We ran WC on In4GaBP3As3 (Cm) (remark: doubtful: it includes the strain energy of another functional's geometry) and found that its energy of mixing from In4Ga2P3As3 and In4B2P3As3 in the Cm structure is 7.747 meV/atom.
We ran PET-OMat-S (machine-learned potential) on neutral C on the N site in TiW2CN2 (P-6m2, No. 187) (24-atom cell, from the pure elements) and found that its formation energy is 1.41 eV.
We ran DFT (PBE) on a neutral Li interstitial in Ge3Si3N8 (P-6) (28-atom cell, from the pure elements) and found that its formation energy is 1.26 eV.
When NiCu2(100) (Immm, No. 71) (5.0 Å film) is calculated with DFT (PBEsol) (remark: doubtful), the density of states within about 0.2 eV of the Fermi level is 0.761 states/eV per atom.
We ran DFT (PBEsol) on a (101)-oriented film of Th2Al (about 11 Å thick, with La for the outermost Th) and found that its density of states within about 0.2 eV of the Fermi level is 1.245 states/eV per atom.
We ran rigid-ion Morse (force field) on SnGeSi2O8 (Imm2, No. 44) and found that its volume is 9.5 Å³/atom.
We ran PBE0@PBE on a neutral B-on-Al antisite in AlBN2 (P3m1) (36-atom cell) and found that its computed widest gap near the Fermi level is 6.229 eV and its computed gap between filled and empty levels is 6.229 eV.
When Ti3CuAl2(001) (P2/m, No. 10) (6.8 Å film) is calculated with DFT (PBEsol), the work function is 4.22 eV.
When substitutional P on the Te site in K3SbTe4 (I-43m, No. 217) (1 in 16) is calculated with DFT (LDA) (remark: doubtful: it includes the strain energy of another functional's geometry), the substitution energy is 1.91 eV.
When Cd2Hg2SeTe3 (Cm) is calculated with DFT (PBEsol) (remark: doubtful: it includes the strain energy of another functional's geometry), the energy of mixing from Cd4SeTe3 and Hg4SeTe3 in the Cm structure is 2.498 meV/atom.
We ran HSEsol on copper(I) sulfate (Fddd, No. 70) and found that its computed widest gap near the Fermi level is 2.977 eV and its computed gap between filled and empty levels is 2.977 eV.
We ran SCAN on Ta4CN (P-3m1, No. 164) and found that its density of states within about 0.4 eV of the Fermi level is 0.347 states/eV per atom.